the aqueous reaction HCl + SiH(OSiH3)3 → H2 + SiCl(OSiH3)3, undissociated molecules at 1 mol/L in pure water, no explicit solvent / ωB97M-V/SMD//B3LYP-D4 (remark: checked against only a few measurements) / ΔG of reaction (25 °C) -75.9 kJ mol⁻¹ / electronic energy of reaction -74.1 kJ mol⁻¹
the aqueous reaction H3PO4 + Si(OH)(OSiH3)(NHSiH3)2 → Si(OH)(NHSiH3)2(OP(O)(OH)2) + SiH3(OH), undissociated molecules at 1 mol/L in pure water, no explicit solvent / r²SCAN-D4/SMD//B3LYP-D4 (remark: checked against only a few measurements) / ΔG of reaction (25 °C) 5.9 kJ mol⁻¹
solution-phase reaction H₂O₂ + Hf(OH)₃(NH₂) → NH₃ + Hf(OH)₃(OOH) (solvent: water), undissociated species, c = 1 mol/L, pure H2O as implicit solvent only / ωB97M-V/SMD//B3LYP-D4 (remark: checked against only a few measurements) / ΔG of reaction (25 °C) -83.1 kJ mol⁻¹ / electronic energy of reaction -74.1 kJ mol⁻¹
the aqueous reaction H2O + H8O7Si5 (SMILES O[Si]12O[SiH2]O[SiH](O[SiH2]O1)O[SiH2]O2) → H10O8Si5 (SMILES O[SiH2]O[SiH]1O[SiH2]O[Si](O)(O)O[SiH2]O1), undissociated molecules at 1 mol/L in pure water, no explicit solvent / DLPNO-CCSD(T)/CBS//B3LYP-D4 plus ωB97M-V/SMD solvation (remark: checked against only a few measurements) / ΔG of reaction (25 °C) 20.2 kJ mol⁻¹
solution-phase reaction H₂O + Si(SiH₃)(OSiH₃)₃ → Si(OH)(OSiH₃)₃ + SiH₄ (solvent: water), undissociated species, c = 1 mol/L, pure H2O as implicit solvent only / r²SCAN-D4/SMD//B3LYP-D4 (remark: checked against only a few measurements) / ΔG of reaction (25 °C) -121.0 kJ mol⁻¹
solution-phase reaction HF + SiF₃(GeH₃) → SiF₄ + GeH₄ (solvent: water), undissociated species, c = 1 mol/L, pure H2O as implicit solvent only / LC-ωPBE-D3(BJ)/SMD//B3LYP-D4 (remark: checked against only a few measurements; the continuum hydrates HF too weakly) / ΔG of reaction (25 °C) -102.7 kJ mol⁻¹
the aqueous reaction H2O2 + Y(OH)2(OSi(OH)3)(H2O) → Y(OH)2(OOH)(H2O) + Si(OH)4, undissociated molecules at 1 mol/L in pure water, no explicit solvent / PBE0-D3(BJ)/SMD//B3LYP-D4 (remark: checked against only a few measurements) / ΔG of reaction (25 °C) 13.3 kJ mol⁻¹
solution-phase reaction CH₃C(O)OOH + GeHF(GeH₃)₂ → CH₃COOH + GeHF(GeH₃)(OGeH₃) (solvent: water), undissociated species, c = 1 mol/L, pure H2O as implicit solvent only / DLPNO-CCSD(T)/CBS//B3LYP-D4 plus ωB97M-V/SMD solvation (remark: checked against only a few measurements) / ΔG of reaction (25 °C) -374.5 kJ mol⁻¹